r2SCAN+rVV10 run on (101)-oriented alpha-cristobalite SiO₂ with a silanol number of 4.9 OH/nm2 (all single silanols), reaction O-AlMe2* + OH → O-AlMe(CH2)* + H2O (hydrogen abstraction by a radical; following O-H* + AlMe3 → O-AlMe2* + CH4; the grafted Al is bonded to one O and one OH of the surface), A_cell = 1.63 nm² finished: energy of the slab's highest occupied state with respect to vacuum prior to reaction = -6.67 eV, energy of the slab's lowest unoccupied state relative to the vacuum level before reaction = -1.56 eV, highest occupied level of the slab relative to the vacuum level after the reaction and removal of any gaseous product = -6.20 eV, lowest unoccupied orbital energy of the slab on the vacuum scale after the step, once any gaseous product has left = -3.19 eV
r2SCAN+rVV10 run on bare Si(111), with adatoms and rest atoms (2×2), 1.53 nm² slab cell finished: VBM position of the slab on the absolute vacuum scale = -5.07 eV, vacuum-aligned CBM energy of the slab = -4.35 eV